[DD-RSH-CAM] zircon-type hafnium silicate, Ni interstitial (Ni_i) (remark: a lower state may be missing; a further charge may be stable; this method missed its lab check): highest stable charge = 3 e
[r2SCAN+rVV10] one neon atom on suspended monolayer 1H-WSe2 with a single top-side selenium vacancy, sitting at its minimum in the opening (remark: new bonds form within the sheet): height above the sheet's mid-plane = 2.61 Å, lateral distance from the defect's centre = 0.26 Å, Bader charge of Ne = -0.02 e, shortest distance from the guest Ne to the sheet's W = 3.95 Å, shortest distance from the guest Ne to the sheet's Se = 3.55 Å, widening of the opening (mean in-plane move of the nearest W atoms away from the guest) = 0.27 Å
[r2SCAN+rVV10] InMe3 adsorbed on β-Si3N4(0001) with 6.0 Cl and 6.0 NH per nm², adsorbed without dissociation, 0.67/nm² (remark: at best metastable, as a reacted form is lower in r2SCAN+rVV10): net Bader charge on the adsorbate = 0.00 e, vacuum level shift on adsorption = 0.05 eV
[DD-PBE0 on HSE06 geometries] α-gallium nitride, Mg substitutional on Ga paired with a Mn substitutional on Ga (Mg_Ga–Mn_Ga), charge +1, spin 1, about Cs symmetry, nucleus: Mg with 4 N at 2.02 to 2.14 Å, part of the defect, 3.19 Å from the atom with the most spin: quadrupole coupling eQVzz/h of ²⁵Mg = 9.89 MHz, net spin on the atom (in its Voronoi cell) = 0.005 electrons
[GGA-PBEsol] Hf diffusion along the Σ5(210)[001] STGB in fcc Ir (remark: the same calculation in r2SCAN missed its lab check): activation energy including any defect formation (along [001]) = 3.28 eV, activation energy including any defect formation (along [1-20]) = 3.87 eV
[binary-encounter-Bethe (BEB) theory on Hartree-Fock orbitals with an ωB97M-V threshold] gaseous MoO2(NH2)(iPr-amd), name: amido(N,N'-diisopropylacetamidinato)dioxomolybdenum (remark: not checked against measurements): total electron-impact ionization cross section at 50 eV = 29.0 Å², total electron-impact ionization cross section at 70 eV = 31.7 Å², total electron-impact ionization cross section at 100 eV = 31.6 Å², total electron-impact ionization cross section at 200 eV = 25.9 Å², total electron-impact ionization cross section at 500 eV = 15.6 Å², total electron-impact ionization cross section at 1000 eV = 9.53 Å²
[harmonic transition-state theory on r2SCAN+rVV10//rev-vdW-DF2] SiH3F* ⟶ SiH2F* + H* on the Si-terminated ZrSi2(021) surface (c < a < b) (remark: the same calculation in rev-vdW-DF2 missed its lab check on barriers; the barrier may be too low, as DFT didn't follow the whole path): log10 of the forward rate constant in s⁻¹ (200 °C) = 10.3, log10 of the forward rate constant in s⁻¹ (300 °C) = 10.7, log10 of the forward rate constant in s⁻¹ (400 °C) = 11.0, log10 of the backward rate constant in s⁻¹ (300 °C, per site at unit coverages) = -0.5, log10 of the reaction probability per collision from the gas (300 °C) = -0.9
[rev-vdW-DF2] H2O* + I* -> HI* + OH* on Mo/Si-terminated tetragonal MoSi2 (110) (remark: this method missed its lab check): activation barrier from the separately adsorbed reactants = 0.87 eV
[LC-ωPBE-D3(BJ)/SMD//B3LYP-D4 with no outer waters] aqueous conversion of [In(C2H3O2)3(H2O)3] (octahedral, singlet, ligand bound by 3 carboxyl O) to [In(C2H3O2)3(H2O)2] (pentagonal bipyramidal, singlet, ligand bound by 5 carboxyl O), balanced by liquid water; ligand, in any protonation state: acetate (remark: not checked against measurements): standard Gibbs energy change at 25 °C = -0.2 kJ/mol
[ωB97M-V//r2SCAN+rVV10] amorphous-state GaF3, ligand transfer F* + Sn(acac)2 → acac* + SnF(acac), which hands acac to a top Ga atom (originally bonded to 5 F), surface area of 1.39 nm² per cell (remark: not checked against measurements; one site of one small amorphous model): adsorption energy before reaction (negative if bound) = -1.69 eV, reaction energy (from the separated reactants to the separated products) = -1.17 eV, reaction energy (from the separated reactants to the adsorbed products, before desorption) = -2.22 eV, desorption energy of the gaseous product = 1.05 eV
[r²SCAN] amorphous InGaO_x (In/Ga = 1/2), O atom (bonded to 1 In and 2 Ga; 2.24 Å from the defect) at an O vacancy holding one H (charge -1; as H on metal; the missing O was bonded to 3 Ga; nearest metals Ga at 1.6 Å, In at 2.2 Å, Ga at 2.3 Å, Ga at 2.9 Å and Ga at 3.4 Å) (remark: such values missed their lab check; a learned potential made the glass; metals trap two of the electrons, and in HSE06 such forms are almost never as stable as charge +1): quadrupole coupling C_Q of ¹⁷O = 6.46 MHz, field-gradient asymmetry η = 0.60
[transition-state theory on r2SCAN+rVV10] H-free a-SiO_xC_y with 9 at.% C (cell composition Si42C10O64), reaction Si-C + H2S → Si-SH + H-C of one molecule with one Si-C bond, one typical bond, r(Si–C) = 1.89 Å, CN(attacked Si) = 2 O + 2 C, CN(leaving C) = 4 Si, θ at C = 82°, 112°, 120° relative to the bond (remark: not checked against measurements; the glass is a bond-switching model; no tunnelling or back reaction): log10 of the prefactor in s⁻¹ (including the zero-point term, 900 °C) = 10.6
[PBEsol ΔSCF on r2SCAN+rVV10 geometries] Ru(0001) with one fcc-bound H atom per top-layer Ru atom, surface Ru atom (bonded to 2 H and 9 Ru, and to Si of the adsorbate; level with the adsorbate-free surface's top heavy atom) beside intact adsorbed SiH3, 0.99 nm⁻² coverage (remark: its lab check passed, but had no case like this; a bond of the surface opens): core-level Ru 3d5/2 binding energy (from the Fermi level, calibrated to one measured line) = 279.70 eV, core-level Ru 3d5/2 binding-energy shift (relative to the substrate's own line) = -0.29 eV
[HISS] H interstitial near the Si(001) interface with HfSiO4, 0.2 Å inside a-HfSiO4, from interface 2, the lower Si(001)/a-HfSiO4 interface, bonded to 1 O in the +1 charge state and to 1 Si in the -1 state (remark: one site in one model; the same calculation in HSE06 missed its lab check): transition level above valence band of Si (0/-1) = 1.06 eV
[DD-PBE0 + transition-state theory with r2SCAN prefactors] a-In-Ga-Sn-O (In:Ga:Sn = 4:1:1) containing an H_i defect, structure 3, 155 atoms per cell (remark: a learned potential made the glass; the activation energy is too high, to judge by measurements on In-Ga-Zn oxides; the highest saddle's energy is only estimated): activation energy of the defect's diffusivity (charge +1, 100 to 400 °C) = 1.29 eV, log10 of the diffusivity's Arrhenius prefactor in cm²/s (charge +1, 100 to 400 °C) = -1.5
[RPBE//r2SCAN+rVV10] RuAl(110) with 1.0 Br per nm² on its terrace, etch step *Ru + *Br → RuBr(g) (the Ru is an adatom, and takes Br from the terrace), 1.00 nm² cell (remark: not checked against measurements; its electronic state is in doubt; r2SCAN+rVV10's magnetism here may be an artefact): activation barrier = 0.18 eV, reverse barrier (from the adsorbed products) = 0.55 eV
[rev-vdW-DF2 on r2SCAN+rVV10 geometries] one Ga atom on suspended single-layer 1H-MoSe2 with a vacancy cluster of one Mo plus its six nearest-neighbour Se atoms (remark: the same calculation in r2SCAN+rVV10 missed its lab check; the empty opening is metastable): binding energy (at its deepest site, against the free atom, positive if bound) = 5.25 eV, energy relative to an adatom on the pristine sheet (at its deepest site) = -4.12 eV
[RPBE-D3//r2SCAN+rVV10] HBr on hydroxylated α-Al2O3(0001) (5.1 terminal OH, 5.1 bridging OH per nm²), adsorbed without dissociation, 0.73/nm² (remark: not checked against measurements; at best metastable, as a reacted form is lower in r2SCAN+rVV10): adsorption energy (negative if bound) = -0.26 eV
[HSE06-D3(BJ)//r2SCAN+rVV10 with a CCSD(T) cluster correction] H-terminated 4H-SiC(000-1), one H per top C atom, etch step (*Si)3CH + F(g) → (*Si)3C• + HF(g) (F• taking H), surface area of 0.98 nm² per cell (remark: not checked against measurements; on the hexagonally stacked one of this polytype's two terraces): reaction energy (from the separated reactants to the separated products) = -1.49 eV, reaction energy (from the separated reactants to the adsorbed products, before desorption) = -1.83 eV, desorption energy of the gaseous product = 0.34 eV
[r2SCAN on HSE06 geometries] wurtzite AlN in P63mc, O on N's site next to Zn on Al's site, charge +1, spin 1/2, about Cs symmetry, nucleus: Al with 4 N at 1.87 to 1.91 Å, 1.91 Å from the atom with the most spin (remark: the isotropic part lacks core polarization): isotropic ²⁷Al hyperfine coupling a = -17.8 MHz, axial ²⁷Al hyperfine coupling b (A∥ = a + 2b) = 0.99 MHz
[ωB97M-V//ωB97X-D3(BJ)] gaseous NiH(iPr-amd)⁻, anion of: (N,N'-diisopropylacetamidinato)hydridonickel: ground-state spin multiplicity = 2
[rev-vdW-DF2] activated complex for chlorine diffusion into the (111) face of Al3Sc terminated by aluminum and scandium, 1.1 Cl nm⁻², linking the most stable surface site with the most stable site at a depth of 2.15–4.3 Å (remark: the saddle leads to a state with a displaced host atom): vibrational frequency of Cl in the fixed host (lower of two modes across the path) = 203 cm⁻¹, vibrational frequency of Cl in the fixed host (higher of two modes across the path) = 277 cm⁻¹
[ωB97X-D3(BJ)] transition state for the gas-phase protolysis reaction W(CH3O)2Br3 + CH3OH → W(CH3O)3Br2 + HBr, on the doublet potential energy surface: W-Br distance (breaking bond) = 2.88 Å, W-Br Mayer bond order (breaking bond) = 0.31, H-O distance (breaking bond) = 2.02 Å, H-O Mayer bond order (breaking bond) = 0.04, W-O distance (forming bond) = 1.94 Å, W-O Mayer bond order (forming bond) = 0.94
[RPBE] BN (boron nitride) in P6_3mc, wurtzite-type, sheared along [2-1-10] on (0001) with the remaining stresses relaxed to zero: true shear stress (at 21% shear strain) = 58.6 GPa, true shear stress (at 24.5% shear strain) = 64.5 GPa, true shear stress (at 28% shear strain) = 68.3 GPa, true shear stress (at 28.9% shear strain) = 68.4 GPa
[CCSD(T)//ωB97X-D3(BJ)] gas-phase dissociation SiF3(NHtBu) → SiF2(NHtBu) + F (remark: not checked against measurements): bond dissociation energy at 0 K = 7.10 eV
[RPBE] H diffusion along the Σ = 5 symmetrical [001] tilt boundary on the (210) plane in body-centred cubic Mo (remark: the same calculation in r2SCAN missed its lab check): activation energy including any defect formation (along [001]) = 0.27 eV, activation energy including any defect formation (along [1-20]) = 0.71 eV, activation energy in the easiest direction minus the bulk's = 0.11 eV, activation energy in the easiest direction minus the bulk's, plus the segregation energy = -0.72 eV
[LAK on r2SCAN geometries] reduced-density amorphous InGaZnO4 (ρ = 5.24 g cm⁻³), O atom (neighbours Ga at 1.85 Å (which has 4 O), Zn at 1.96 Å (3 O), Ga at 1.97 Å (5 O); 3.08 Å from the defect) at an O vacancy holding one H (charge 0; as H on metal; the missing O was bonded to 2 In and 2 Zn; nearest metals In at 2.0 Å, Zn at 2.2 Å, Zn at 2.2 Å, In at 2.2 Å and Ga at 2.7 Å) (remark: not checked against measurements; a learned potential made the glass; it may ionize in a larger cell; this form is never the stable one in HSE06): isotropic ¹⁷O hyperfine coupling = -75.2 MHz, principal ¹⁷O hyperfine value (smallest in size) = -64.1 MHz, principal ¹⁷O hyperfine value (middle in size) = -64.3 MHz, principal ¹⁷O hyperfine value (largest in size) = -97.2 MHz
[r2SCAN+rVV10//rev-vdW-DF2] Al(CH2CHCH2)I2 adsorbed on Al-terminated Ni2Al3(10-11) (remark: the same calculation in rev-vdW-DF2 missed its lab check): adsorption energy (negative if bound) = -3.37 eV, formation energy (against Al(s), CH4(g), HI(g) and H2(g)) = -1.63 eV
[HSE] bixbyite indium oxide in Ia-3, Te substitutional on O (Te_O), lowest-energy structure taken separately for each charge (remark: not checked against measurements): relaxation volume (charge +2, Fermi level at the valence band top) = 23.9 Å³, relaxation volume (charge +2, Fermi level at the conduction band bottom) = 35.7 Å³, slope of the formation energy with tensile biaxial strain in the (001) plane (charge +2, Fermi level at the valence band top, minimum over orientations) = -340 meV/%, slope of the formation energy with tensile biaxial strain in the (001) plane (charge +2, Fermi level at the valence band top, maximum over orientations) = -128 meV/%, slope of the formation energy with tensile strain under uniaxial stress along [110] (charge +2, Fermi level at the valence band top, minimum over orientations) = -152 meV/%, slope of the formation energy with tensile strain under uniaxial stress along [110] (charge +2, Fermi level at the valence band top, maximum over orientations) = -19 meV/%
[LAK on r2SCAN geometries] amorphous In-Ga oxide (In:Ga = 2:1), O atom (bonded to 1 In and 2 Ga; to 2 In and 2 Ga without the defect; 2.91 Å from the defect) at an O vacancy (charge 0; the missing O was bonded to 2 In and 2 Ga; nearest metals In at 1.8 Å, Ga at 1.8 Å, In at 2.1 Å, Ga at 2.3 Å and Ga at 3.7 Å) (remark: such values missed their lab check; a learned potential made the glass): quadrupole coupling C_Q of ¹⁷O = -3.44 MHz
[RPBE//rev-vdW-DF2] breakdown of CCHCHCHC already adsorbed on platinum (111) into CHCHCHC* and adsorbed C (remark: not checked against measurements): reaction energy (each species adsorbed separately) = 0.83 eV
[r2SCAN+rVV10//rev-vdW-DF2] SiHCl2 adsorbed on Si-terminated IrSi(011) (axes b < a < c) precovered with 4.4 PF3 per nm², in-plane cell area 1.57 nm² (remark: the same calculation in rev-vdW-DF2 missed its lab check on clean surfaces; an adsorbed state may be short-lived): change in adsorption energy from the clean surface (positive if weaker) = 1.36 eV